According to HSE12, ruthenium on the iron site in cubic intermetallic ZrFeZn₄ [#216] (1 in 4) has a calculated largest gap near EF of 0.367 eV and a calculated highest occupied to lowest unoccupied eigenvalue gap of 0.367 eV.